{"formula": "Mo3In", "sg": "P4/mmm", "xc": "HSE12s", "calculated band gap [eV]": 0.00}